{"formula": "dissociative electron ionisation of an isolated SiH₃(NiPr₂) molecule into SiH₂(NiPr₂)⁺, atomic hydrogen and 2 outgoing electrons", "xc": "CCSD(T)//ωB97X-D3(BJ)", "remark": "not checked against measurements", "0 K thermochemical threshold energy [eV]": 9.74}
{"formula": "gas-phase dissociative electron attachment e⁻ + GeMe3(NCO) → GeMe2(NCO)⁻ + CH3", "xc": "r2SCAN-D4//ωB97X-D3(BJ)", "remark": "not checked against measurements", "0 K thermochemical threshold energy [eV]": 1.17}
{"formula": "the gas-phase dissociative electron attachment e⁻ + Ru(CO)4(thf) → Ru(CO)4⁻ + THF", "case": "thf: tetrahydrofuran", "xc": "ωB97M-V//ωB97X-D3(BJ)", "remark": "not checked against measurements", "0 K thermochemical threshold energy [eV]": -1.04}
{"formula": "the gas-phase dissociative electron attachment e⁻ + SnCl3(OSiMe3) → SnCl3⁻ + OSiMe3", "xc": "PBE0-D3(BJ)//ωB97X-D3(BJ)", "remark": "not checked against measurements", "0 K thermochemical threshold energy [eV]": -0.29}
{"formula": "dissociative electron attachment to gas-phase RuHF₂ yielding RuHF⁻ + F", "xc": "PBE0-D3(BJ)//ωB97X-D3(BJ)", "remark": "not checked against measurements", "0 K thermochemical threshold energy [eV]": 3.00}
{"formula": "InO + I⁻ channel of DEA to gaseous InOI", "xc": "ωB97M-V//ωB97X-D3(BJ)", "remark": "not checked against measurements", "0 K thermochemical threshold energy [eV]": -0.94}
{"formula": "the gas-phase dissociative electron attachment e⁻ + EtCHO → CH2CHO + CH3⁻", "case": "parent molecule: propanal", "xc": "CCSD(T)//ωB97X-D3(BJ)", "remark": "not checked against measurements", "0 K thermochemical threshold energy [eV]": 3.48}
{"formula": "gas-phase dissociative ionization e⁻ + tBuSH → StBu⁺ (rearranged) + H + 2 e⁻", "case": "parent molecule: tert-butanethiol", "xc": "r2SCAN-D4//ωB97X-D3(BJ)", "remark": "not checked against measurements", "0 K thermochemical threshold energy [eV]": 9.85}
{"formula": "the gas-phase dissociative ionization e⁻ + SiF(NMe2)3 → Si(NMe2)3 + F⁺ + 2 e⁻", "xc": "PBE0-D3(BJ)//ωB97X-D3(BJ)", "remark": "not checked against measurements", "0 K thermochemical threshold energy [eV]": 24.17}
{"formula": "gas-phase dissociative electron attachment e⁻ + CMe2 → CMe⁻ + CH3", "xc": "ωB97M-V//ωB97X-D3(BJ)", "remark": "not checked against measurements; a ground state's spin is unsure", "0 K thermochemical threshold energy [eV]": 3.12}
{"formula": "dissociative electron ionisation of an isolated MgClBr molecule into MgBr⁺, atomic chlorine and 2 outgoing electrons", "xc": "CCSD(T)//ωB97X-D3(BJ)", "remark": "not checked against measurements", "0 K thermochemical threshold energy [eV]": 12.33}
{"formula": "gas-phase dissociative electron attachment e⁻ + Sn(SiMe3)Cl3 → Sn(SiMe3)Cl2 + Cl⁻", "xc": "r2SCAN-D4//ωB97X-D3(BJ)", "remark": "not checked against measurements", "0 K thermochemical threshold energy [eV]": 0.09}